According to B3LYP-D4/C-PCM with no outer waters, aqueous [Ru(OH)2(H2O)4]⁺ (octahedral, doublet) has a length of the Ru–O(H) bond of 1.943 Å, a shortest Ru–OH2 bond length of 2.113 Å and a longest Ru–OH2 bond length of 2.161 Å. At the B3LYP-D4/C-PCM with no outer waters level, [Ru(OH)(H₂O)₅]2+ in water (octahedral, doublet) shows a length of the Ru–O(H) bond of 1.913 Å, a shortest Ru–OH2 bond length of 2.064 Å and a longest Ru–OH2 bond length of 2.124 Å.